Simulation summary

Compound; Symmetry; System; Theory; Calculated E_g (direct) [eV]
Hf2Pt3S7Se3; Cm; isolated sheet, number of layers: 1; HSEsol+SOC; 1.492
(010)-oriented CuZnGaSe3 surface; Cm; film 4.0 angstroms in thickness; HSE06; 2.647
(100)-oriented GaAlNAs surface; Pmn21; film 5.2 angstroms in thickness; PBEsol; 1.103
Ga2TeS; P-3m1; isolated sheet, 2L; r²SCAN+D3(BJ); 1.201